DFT results

tetragonal MgVRh₄Ga₂ (P4/mmm, #123) / MACE-MPA-0 (machine-learned potential) / arithmetic mean of the Voigt and Reuss shear moduli: 61.98 GPa / VRH Young's modulus: 165.6 GPa / c11: 271.1 GPa / c12: 90.98 GPa / c13: 144.1 GPa / c33: 213.7 GPa
cubic MgCr₅Se₈ (F4̄3m, #216) / PET-OMat-S (machine-learned potential) / arithmetic mean of the Voigt and Reuss shear moduli: 16.50 GPa / VRH Young's modulus: 45.74 GPa / c11: 78.16 GPa / c12: 61.37 GPa / c44: 25.87 GPa / Hill-averaged Poisson ratio: 0.386
trigonal Mn₃NbZn₈ (P3m1, #156) / PET-OMat-S (machine-learned potential) / arithmetic mean of the Voigt and Reuss shear moduli: 52.80 GPa / VRH Young's modulus: 132.3 GPa / c11: 170.8 GPa / c12: 51.98 GPa / c13: 49.09 GPa / c33: 162.0 GPa
TiOF2 (P4/mmm) / DFT-PBEsol / arithmetic mean of the Voigt and Reuss shear moduli: 72.59 GPa / VRH Young's modulus: 185.7 GPa / c11: 310.2 GPa / c12: 19.99 GPa / c13: 29.38 GPa
LiAlC (P63/mmc) / PET-OMAD-S (machine-learned potential) / arithmetic mean of the Voigt and Reuss shear moduli: 47.12 GPa / VRH Young's modulus: 116.6 GPa / c11: 265.6 GPa / c12: 146.6 GPa / c13: 25.37 GPa / c33: 41.95 GPa
Ba3GeO5 (P-43m) / rigid-ion Morse (force field) / arithmetic mean of the Voigt and Reuss shear moduli: 25.37 GPa / VRH Young's modulus: 66.29 GPa / c11: 78.57 GPa / c12: 46.27 GPa / c44: 34.34 GPa / Hill-averaged Poisson ratio: 0.306
orthorhombic Co₃PdNi₂ (Amm2, #38) / PET-OMat-S (machine-learned potential) / arithmetic mean of the Voigt and Reuss shear moduli: 78.89 GPa / VRH Young's modulus: 205.1 GPa / Hill-averaged Poisson ratio: 0.300 / polycrystalline P-wave velocity: 5.390 km/s / transverse sound velocity v_t of the polycrystalline aggregate: 2.881 km/s / Θ_D (elastic): 422.4 K
cubic Sr₃CdO₄ (Pm3̄m, #221) / MACE-MPA-0 (machine-learned potential) / arithmetic mean of the Voigt and Reuss shear moduli: 61.25 GPa / VRH Young's modulus: 149.7 GPa / c11: 184.0 GPa / c12: 42.86 GPa / c44: 55.72 GPa / Hill-averaged Poisson ratio: 0.222